DD-PBE0 on HSE06 geometries run on GaN, antisite N on the Ga sublattice (NGa), charge -2, spin 1, about C1 symmetry, nucleus: Ga with 4 N at 1.91 to 1.93 Å, 1.91 Å from the atom with the most spin (remark: the state is in doubt; the ground state is unsure; the isotropic part lacks core polarization) finished: isotropic ⁶⁹Ga hyperfine coupling a = 186 MHz, axial ⁶⁹Ga hyperfine coupling b (A∥ = a + 2b) = 16.3 MHz